Calculated properties

HSE06 gives the Ge–vacancy pair in cubic diamond (carbon) (charge -1, spin 1/2, about C2h symmetry, nucleus: C with 4 C at 1.53 to 1.56 Å, 1.53 Å from the atom with the most spin, mean of 4 alike) a ¹³C hyperfine tensor eigenvalue with the smallest absolute value of -5.85 MHz, a principal ¹³C hyperfine coupling constant of intermediate magnitude of -7.19 MHz, a ¹³C hyperfine tensor eigenvalue with the largest absolute value of -7.62 MHz and a core spin-polarisation contribution to the ¹³C Fermi contact term of 0.57 MHz.
ωB97X-D3(BJ) gives the prereaction complex for gas-phase formation of In(OH)3 and HF from In(OH)2F and H2O by protonolysis (S = 0) an entropy with respect to the infinitely separated reactants (298 K, 1 bar) of -123.1 J/(mol K) and an overall charge on the first reactant's atoms by Hirshfeld (stockholder) partitioning of -0.20 e.
RPBE//r²SCAN+rVV10 predicts that the etch step (*Ge)SiH(OH)2 + HCl(g) → *GeH + SiHCl(OH)2(g) (HCl breaking the last Si-Ge back bond) on Ge(111) with a single hydrogen atom chemisorbed on each first-layer germanium atom (in-plane cell area of 1.25 nm²) (remark: r2SCAN+rVV10 missed its lab check on barriers) has a reaction barrier measured from the adsorbed initial state of 1.37 eV, an energy of the transition state with respect to the infinitely separated reactants of 1.32 eV and a reverse barrier height measured from the adsorbed product state of 2.14 eV.
HSE06 predicts that In at the Hf position complexed with H at an interstitial site in monoclinic hafnium(IV) oxide [P21/c, #14] (net magnetization 1 μB (q = -1), 0 μB (q = -2), metastable geometry for q = -2) (remark: one charge is never the lowest (negative U); the pair isn't bound at some charges; one charge would lose its carrier to a band) has an E(2−/−) - E_VBM of 5.77 eV and an E_CBM - E(2−/−) of -0.05 eV.
HSE06 predicts that an O vacancy with added S near the interface of monoclinic HfO2(001) on amorphous SiO2 (0.2 Å into the monoclinic HfO2 from interface 1) (remark: one site in one model; a metastable level; the defect moves or rebonds away from this site; includes a wider rearrangement of the stack; this method missed its lab check) has a +2/+1 transition energy with respect to the valence-band top of monoclinic HfO2 of 2.98 eV and a +1/0 transition energy with respect to the valence-band top of monoclinic HfO2 of 1.92 eV.
RPBE//rev-vdW-DF2 gives the reaction Si2H6* → 2 SiH3* on Rh(211) precovered with 1.7 hfac per nm² (1.78 nm² cell, hfac: hexafluoroacetylacetonate) (remark: an adsorbed state may be short-lived; only a state on top of the layer, and a chemisorbed one may have been missed; it may split as it lands; the layer has a lower arrangement that the search missed; the layer rearranges into a higher form than its reference, and a lower one may exist; the search may have missed a lower arrangement of the layer; the path may rise further; only an estimate, as no saddle converged; the reactant is unbound in this method, so this means little) a forward activation barrier from the adsorbed reactant of 0.88 eV.
RPBE//r²SCAN+rVV10 gives the removal of one surface atom as AsH3(g) on H-covered GaAs(110) at a coverage of 17.7 H atoms/nm², starting from the clean surface (cell area 1.35 nm²) (remark: not checked against measurements; a rebuilt layer, which a real surface needn't reach; an upper bound) an energy cost of removal at the easiest site found, with any ligands abstracted from the surface of -0.35 eV.
r²SCAN ΔSCF on r²SCAN+rVV10 geometries predicts that a Si atom (in C6H17N2Si; bonded to 2 C and 2 N, and to N of the surface) of reacted SiMe2(NMe2)2 (split into C6H17N2Si (on N and Si) and H (on N)) on clean β-Si3N4(0001) surface (adsorbed at an areal density of 0.67/nm²) (remark: its lab check passed, but had no case like this; the surface is metastable, as it has a lower form; other products may be lower) has an EB(Si 2p3/2) (adsorbate-free surface E_vac = 0, calibrated to one experimental line) of 107.59 eV, a ΔEB(Si 2p3/2) relative to the substrate line of 0.78 eV, an initial-state Si 2p3/2 chemical shift referenced to the substrate signal of 0.98 eV and a Si 2p3/2 core-level shift from the substrate line (final-state part only) of -0.20 eV.
optB88-vdW//rev-vdW-DF2 predicts that CO-precovered Ru(10-15) (8.9 CO per nm²) with adsorbed CH3 (A = 1.35 nm²) (remark: the same calculation in rev-vdW-DF2 missed its lab check on clean surfaces; the layer rearranges into a higher form than its reference, and a lower one may exist; the search may have missed a lower arrangement of the layer) has an adsorbate binding energy (negative = attractive) of -1.81 eV and an adsorption energy relative to that on the clean surface (positive = destabilized) of 0.74 eV.
harmonic transition-state theory on rev-vdW-DF2 predicts that the reaction TiCpCl3* → TiCpCl2* + Cl* on Al-terminated γ-TiAl(110) precovered with 17.5 Al per nm² (A = 1.37 nm²) (remark: this method missed its lab check on clean surfaces' barriers; an adsorbed state may be short-lived; may be too fast, as any rise to the separated fragments isn't counted) has a decadic logarithm of the forward rate coefficient in s⁻¹ at 200 °C of 12.0, a decadic logarithm of the forward rate coefficient in s⁻¹ at 300 °C of 12.1 and a decadic logarithm of the forward rate coefficient in s⁻¹ at 400 °C of 12.2.
r²SCAN+rVV10 predicts that the band of the symmetric Si-C stretch of CH3 bonded to Si (mixed with the symmetric Si-O stretch of O bonded to two Si; one mode per cell) at the reacting site after the step O-H* + SiMe3(NMe2) → O-SiMe3* + HNMe2 on Si(100)-(2×1), with one OH and one H on each dimer, and every OH on the same side of the row (1.2 nm² cell) (remark: not checked against measurements; the product may have lower forms) has an infrared intensity I⊥ (per cell, field perpendicular to the surface plane) of 0.7 km/mol.
HSE06 gives a Si vacancy with added H near the interface of SiO2 on Si0.75Ge0.25(001) strained to Si (3.5 Å into the Si0.75Ge0.25 from interface 1) (remark: one site in one model; shallow levels aren't counted; a nearby site is lower; the defect moves or rebonds away from this site) a most stable defect charge state with the Fermi energy at the valence-band maximum of Si0.75Ge0.25 of 0.00 e and a q(EF = E_CBM), Si0.75Ge0.25 of -1 e.